Simulation summary

When GaBN2 in P-4m2, #115 is calculated with PBEsol, the atomic volume is 8.4 Å³ per atom.